When C$_6$H$_{18}$SSi$_2$ (space group C2/c, no. 15) (pressurized to 6 GPa) is calculated with HSE06+D3, the CBM effective mass is 0.67 m_e.

When InSnO$_3$ (space group P$\bar{3}$1m, no. 162) ((0001) biaxial strain, ε = -1.6%) is calculated with PBEsol, the average volume per atom is 16.8 A^3/atom.

We ran PBEsol on Sc$_{10}$FeRu (space group P$\bar{1}$, no. 2) and found that its cell parameter a is 5.746 Å, its b is 6.483 Å, its lattice parameter c is 7.704 Å, its density is 4.004 g/cc and its average nearest-neighbor distance ⟨d$_{NN}$⟩ is 2.740 Å.

When Mn2Co3Zn (space group P-3m1) is calculated with MACE-MPA-0 (machine-learned potential), the C44 is 70.64 GPa, the ν (Hill average) is 0.283, the polycrystalline longitudinal sound velocity is 5.756 km s⁻¹, the aggregate shear-wave velocity V$_S$ is 3.167 km s⁻¹ and the Debye temperature from elastic constants is 461.5 K.

When BAlN$_2$ (space group Pca2$_1$, no. 29) is calculated with TPSS, the hole conductivity effective mass (directional harmonic mean) is 0.643 m_e.

We ran HSE06 on Ca$_5$PdCd$_4$ (space group P4/mmm, no. 123) (remark: doubtful: it includes the strain energy of another functional's geometry) and found that its E$_{form}$ is -0.40 eV per atom.

We ran PET-OMAD-S (machine-learned potential) on ordered TaPtS$_3$Te$_{0.5}$Se$_{0.5}$ (space group Cm, no. 8) and found that its E$_{form}$ is -0.64 eV per atom.

We ran LDA on SnGe$_2$O$_6$ (space group P$\bar{3}$1m, no. 162) and found that its average volume per atom is 9.9 A^3/atom.

We ran HSE06 on α-Zn2V2O7 (space group C2/c) (at 4.5 GPa) and found that its calculated band-gap energy is 3.40 eV.

When ordered In$_{0.75}$Ga$_{0.25}$Te$_{0.25}$Se$_{0.75}$ (space group R3m, no. 160) is calculated with TM (remark: doubtful: it includes the strain energy of another functional's geometry), the E$_{form}$ is -0.41 eV per atom.

We ran HSEsol on Pb4H6Cl10Si4 (space group P-1) (at 3 GPa) and found that its calculated direct gap E$_g$,dir is 2.767 eV.

We ran PBEsol on Sr3Sc2O6 (space group I4/mmm) and found that its lowest zone-center optical phonon frequency (negative if imaginary) is 63.44 cm-1, its direction-averaged optical dielectric constant is 4.104, its direction-averaged n(0) is 2.026 and its linear birefringence (e-ray index minus o-ray index) is -0.014.

We ran HSE12 on Mg$_5$MnPt$_6$ (space group Immm, no. 71) (remark: not the ground state) and found that its average volume per atom is 15.4 A^3/atom.

We ran r²SCAN+rVV10 on NbPt$_2$SSe$_5$ (space group P3m1, no. 156) and found that its average volume per atom is 21.7 A^3/atom.

When Mn$_2$Co$_4$AlGe (space group P4/mmm, no. 123) ([001] axis strained uniaxially by +1.5%) is calculated with r2SCAN, the magnetization M is 1.14 μB per atom.

We ran r²SCAN0 on RbTaP$_2$O$_8$ (space group C2/m, no. 12) and found that its calculated direct gap E$_g$,dir is 6.219 eV.